vdW-DF3-opt2 predicts that substitutional Ca on the Y site (CaY) in yttrium scandium boride (YScB4) (space group P6/mmm, no. 191) (substituted fraction x = 1/9) has a ΔE_sub of 1.3 eV.
MACE-MPA-0 (machine-learned potential) predicts that substitutional Ge on the Ga site (GeGa) in Y5Cu4Ga intermetallic (space group P4/mmm, no. 123) (substituted fraction x = 1/4) has a ΔE_sub of -0.2 eV.
r²SCAN predicts that substitutional As on the S site (AsS) (site 4 of 4) in In3GaS4Te2 (space group Cm, no. 8) (substituted fraction x = 1/12) has an a of 13.84 Å, a b-axis lattice constant of 3.981 Å, a cell length c of 11.88 Å, a mean dopant-site bond length (CN = 2) of 2.449 Å and a volume change per atom of -0.266 %.
SevenNet-l3i5 (machine-learned potential) gives Ag3Cu intermetallic (space group P4/mmm, no. 123) a formation enthalpy of 0.0 eV/atom.
r²SCAN predicts that Sc3GeS2 (space group P-3m1, no. 164) has an a of 3.761 Å and a cell length c of 9.260 Å.
GGA-PBEsol gives silver tin antimonide (Ag3SnSb) (space group P2_1/m, no. 11) an atomic volume of 21 Å³/atom.
DFT-LDA gives a neutral Cu interstitial in Ag2CuAl2 (space group R-3m) (35-atom cell, from the pure elements) (remark: doubtful: it includes the strain energy of another functional's geometry) a formation energy of 0.1 eV.
r²SCAN+D3(BJ)-ATM gives substitutional Hf on the W site (HfW) (site 3 of 3) in titanium tungsten carbide (Ti5W3C4) (space group R3m, no. 160) (substituted fraction x = 1/12) a ΔE_sub of -0.9 eV.
HISS predicts that a (100) thin film of Ti2Pt intermetallic (thickness ≈ 8 Å, Ag substituted for the outermost Pt) has a computed energy gap of 0.0 eV.
optB86b-vdW gives the (001) facet of nickel bismuth selenide (NiBiSe) (space group P2_13, no. 198) (film thickness 12.3 Å) a N(E) within ~0.2 eV of EF of 0.543 states/eV per atom.
r²SCAN gives a neutral Si-on-Cu antisite (SiCu) in rhodium copper silicide (Rh2CuSi) (space group P4/mmm, no. 123) (32 atoms per supercell) a N(E) within ~0.4 eV of EF of 0.312 states/eV per atom.
EV93 predicts that the (100) facet of Zr2Co2Au intermetallic (space group P4/mbm, no. 127) (film thickness 10.4 Å) has a workfunction of 3.1 eV.
GGA-PBEsol gives the neutral Y self-interstitial (Y_i) in Y2ZnAl intermetallic (space group Amm2, no. 38) (24 atoms per supercell) a N(E) within ~0.4 eV of EF of 0.877 states/eV per atom.
PET-OMat-S (machine-learned potential) predicts that Pd2Sn3 (space group P63/mmc) has a Hill-averaged shear modulus GH of 21.85 GPa, an E_VRH of 60.26 GPa, an elastic tensor component C11 of 104.8 GPa, an elastic tensor component C12 of 83.69 GPa, an elastic tensor component C13 of 58.97 GPa and an elastic tensor component C33 of 133.8 GPa.
GGA-PBEsol predicts that V substituting for Ti in Ti2Ru (space group I4/mmm) (1 in 18) has a ΔE_sub of 0.2 eV.
PBE0 gives C substituting for N (site 6 of 6) in Sc3GaAl2N6 (space group P3m1) (1 in 18) a computed HOMO-LUMO gap of 2.890 eV, a total spin moment per cell of 1 Bohr magnetons and a max. atomic spin moment ms of 0.519 Bohr magnetons.
MEAM (force field) predicts that Mn3Fe9Co2Ni intermetallic (space group Cm, no. 8) has a Hill-averaged shear modulus GH of 49.05 GPa, an E_VRH of 134.3 GPa, a highest Γ-point phonon frequency of the simulation cell of 263.2 cm⁻¹, a formation energy referenced to the R3m phases of MnFe3Ni and MnFe3Co of -0.053 meV per atom, a Poisson's ratio νH in the Hill approximation of 0.369 and a longitudinal wave velocity of the polycrystalline aggregate of 5.449 km s⁻¹.
GGA-PBEsol predicts that the (11-20) facet of InSbSe2 (space group R-3m, no. 166) (film thickness 10.4 Å) has a workfunction of 4.1 eV.
HSE gives a neutral Y-on-Sn antisite (YSn) in Y6CoSn2 intermetallic (space group P31m, no. 157) (27 atoms per supercell) a N(E) within ~0.4 eV of EF of 0.797 states/eV per atom.
r²SCAN predicts that a neutral Cr-site vacancy (VCr) (site 2 of 3) in NbCrCo intermetallic (space group Amm2, no. 38) (36-atom cell, chemical potentials of the pure elements) has a formation energy of 1.9 eV.
MS1 gives the (101) facet of platinum aluminum germanide (PtAl4Ge) (space group P4/mmm, no. 123) (film thickness 13.8 Å) a workfunction of 3.9 eV.
GGA-PBEsol predicts that the (11-20) surface of Nb2CN (space group P3m1) (7.7 Å film) has a specific surface energy of 2.9 J m⁻².
GGA-PBEsol gives a neutral Co vacancy (site 2 of 6) in Nb3MoCo8 (space group Cm) (36-atom cell) an average displacement of first-nearest-neighbor atoms away from the defect site of -0.027 Å and a maximum host-atom displacement of 0.178 Å.
HSE gives the (10-10) facet of Ti2CSb (space group P6_3/mmc, no. 194) (film thickness 13.9 Å) a computed energy gap of 0.0 eV.
OFR2 gives a neutral Mo-site vacancy (VMo) (site 6 of 7) in tungsten molybdenum nitride (WMo7N4) (space group Pmm2, no. 25) (24 atoms per supercell) a N(E) within ~0.4 eV of EF of 0.550 states/eV per atom.
r²SCAN gives the (0001) facet of iridium zinc germanide (IrZn2Ge) (space group P6_3/mmc, no. 194) (film thickness 8.2 Å) a workfunction of 3.9 eV.
TASK predicts that Ag2In2GeO6 (space group C2/m, no. 12) has a computed largest energy gap near the Fermi level of 1.761 eV and a computed HOMO-LUMO gap of 1.761 eV.
HSE gives CsNaHgTe2 (space group I-4m2) an a of 4.820 Å, a cell length c of 15.86 Å, a density of 5.511 g cm⁻³, a mean nearest-neighbour distance of 3.192 Å and a shortest interatomic distance of 2.972 Å.
GGA-PBEsol gives In5GaPAs5 (space group Cm) an atomic volume of 27 Å³/atom.
GGA-PBEsol gives the (010) surface of Mo3GeSi5 (space group Imm2) (4.8 Å film) a workfunction of 4.9 eV.
MACE-MPA-0 (machine-learned potential) predicts that TaAl6 intermetallic (space group I4/mmm, no. 139) has a bulk modulus B of 105 GPa.
PBEsol+DMFT gives Co substituting for Hf in rock-salt HfN (space group Fm-3m) (1 in 16) a maximum long-time d-shell magnetic moment in the paramagnetic phase of 1.885 Bohr magnetons and a largest instantaneous d-shell moment m_inst of 1.970 Bohr magnetons.